Calculated properties

free-standing (111) slab of monoclinic (P21/c) Hf0.5Zr0.5O2 with 6 cation layers, Hf and Zr in alternate planes, bare, doped with 2 Gd for Hf and 1 O vacancy per 49 Å² cell, dopants in the outermost cation layer; one-shot HSE06 on r2SCAN+rVV10 orbitals and geometries (remark: the same calculation in r2SCAN+rVV10 missed its lab check); segregation energy from the film's middle (negative if favorable) -1.027 eV per Gd